DFT results

* N_O defect near the interface of SiO₂ with the polar faces of GaN, a-SiO₂/GaN(0001̄) N-face, interface 2, 6.0 Å into the a-SiO₂, site bonded to 2 Si: r²SCAN (remark: one site in one model; one charge is only metastable; the same calculation in HSE06 missed its lab check) (+1/0) charge transition level above the VBM of GaN -0.10 eV
* an N vacancy with added F near the interface of Si3N4 on the polar faces of GaN, 6.0 Å into the GaN from interface 2, the N face, (000-1), of GaN against Si3N4: HSE06 (remark: one site in one model; this method missed its lab check) (+2/0) charge transition level above the VBM of GaN 2.60 eV